## monoclinic calcium yttrium silver germanide CaYAgGe (space group C2/m, No. 12), (100) surface, 11.0-Å-thick slab
PBE results
surface energy σ: 0.6 J m⁻²

## orthorhombic scandium manganese sulfide Sc₂MnS₃ (space group Immm, No. 71)
PET-OMat-S (machine-learned potential) results
remark: not the ground state
transverse wave speed cT in a polycrystalline solid: 3.220 km/s
Debye temperature derived from elastic moduli: 414.1 K

## orthorhombic Ga₃In₂P₂Sb₃ (space group Imm2, No. 44)
LDA results
remark: doubtful: it includes the strain energy of another functional's geometry
energy of mixing ΔE_mix (reference states: In₅P₂Sb₃ and Ga₅P₂Sb₃, both in space group Imm2): -6.224 meV/atom

## triclinic niobium molybdenum tungsten sulfide NbMoWS₆ (space group P1, No. 1)
PBE+D3(BJ) results
volume per atom: 17 Å3/atom